Within DFT (r2SCAN), Al-site P at the commensurate Al3Sc(111)/TiN(111) heterointerface, Ti-terminated on the TiN side (one solute atom per 0.87 nm², with TiN strained -3.4% and -3.4% to fit a 1:4 surface-cell match at 0° rotation) (remark: not checked against measurements; an idealized interface, with no sites tried inside the TiN; the conductor would break within itself first) is found to have an E_seg at the TiN fracture surface vs. a bulk Al3Sc substitutional site (negative = bound) of -1.27 eV.